With rev-vdW-DF2, we obtain for the elementary step HCOOH* → HCOO* + H* on CH₂CHCH₂-covered Mo(321) with 2.7 preadsorbed CH₂CHCH₂ per nm² (1.11 nm² cell) a d(O–H) at the transition state for the bond being cleaved of 1.28 angstrom, a TS imaginary mode frequency with a frozen slab (absolute value) of 1307 cm⁻¹, a net Bader charge of the adsorbate at the transition state of -1.28 e and a ZPE correction to E_a,fwd of -0.17 eV.